Simulation summary

r2SCAN with the gap of HSE06, with independent particles run on CuBSeS (No. 24) finished: highest principal refractive index n_max (1550 nm) = 2.82